DFT results

SnSi₃ (tin silicide) in R3m, under biaxial strain of +0.8% in the (0001) plane; r2SCAN; strain component in the direction normal to (0001): -0.321 %
BaLuO₆I in P312, under biaxial strain of +1% in the (0001) plane; HSE06; strain component in the direction normal to (0001): -0.995 %
MgCN₂ in R3̄m, under biaxial strain of +1.5% in the (0001) plane; HSE06; strain component in the direction normal to (0001): -0.449 %
Cd₄SSe₃ in R3m, under biaxial strain of +2% in the (0001) plane; HSE06; strain component in the direction normal to (0001): -1.636 %
Sn₃Ge₂S₁₀ in P3̄m1, under biaxial strain of -0.8% in the (0001) plane; r²SCAN+rVV10; strain component in the direction normal to (0001): 0.592 %
In₃Ga₄P₆As in R3m, under biaxial strain of +1.5% in the (0001) plane; HSE06; strain component in the direction normal to (0001): -0.714 %
MoN2 in P-6m2, -1% biaxial strain in the (0001) plane; r2SCAN; strain component in the direction normal to (0001): 0.386 %
La3CuSnSe7 in P63, -1.2% biaxial strain in the (0001) plane; r2SCAN; strain component in the direction normal to (0001): 2.113 %
Sc₂SiGeSe₆ in R3, under biaxial strain of -3% in the (0001) plane; r²SCAN+D3(BJ); strain component in the direction normal to (0001): 1.846 %
CdAlAsSe in R3m, under biaxial strain of -2% in the (0001) plane; r2SCAN; strain component in the direction normal to (0001): 1.256 %
Ga₆N₂P₃As in P3m1, under biaxial strain of +1% in the (0001) plane; r2SCAN; strain component in the direction normal to (0001): -0.411 %
Hf₂SiO in P6₃/mmc, under biaxial strain of +1% in the (0001) plane; r2SCAN; strain component in the direction normal to (0001): -0.965 %
ScInS₂ (scandium indium sulfide) in R3̄m, under biaxial strain of -0.5% in the (0001) plane; HSE06; strain component in the direction normal to (0001): 0.271 %